Within r²SCAN, an additional N atom in a-Ru80P20 (in one cell, at the highest saddle of the easiest endless path, with nearby atoms Ru 1.92, Ru 1.92, Ru 1.99, Ru 2.31, Ru 2.45 Å away) (remark: a learned potential made the glass) is found to have an imaginary mode frequency of N, lowest of three, host atoms frozen of 253 1/cm, a N vibrational frequency (host atoms fixed, middle of three modes) of 603 1/cm and a N vibrational frequency (frozen host, highest of three modes) of 646 1/cm.